Calculated properties

amorphous SiO2 with 4.1 OH per nm², reaction [C4H10O2Si]H* + MoO2Cl2 → [C4H10O2Si]MoO2Cl* + HCl at a full inhibitor layer of butyltrihydroxysilane (bound by Si(nBu)(OH)3 + H* → SiC4H11O2* + H2O; 2.8 per nm²), 1.45 nm² cell, gas at 10 Pa; transition-state theory on r²SCAN+rVV10 (remark: not checked against measurements; one patch of a glass that a learned potential made; the slab has a lower form; with estimated vibrations); log10 of the net rate per site in s⁻¹, ignoring competing reactions (250 °C) 2.2; log10 of the net rate per site in s⁻¹, ignoring competing reactions (400 °C) 1.5; log10 of the net rate per site in s⁻¹, ignoring competing reactions (550 °C) 1.1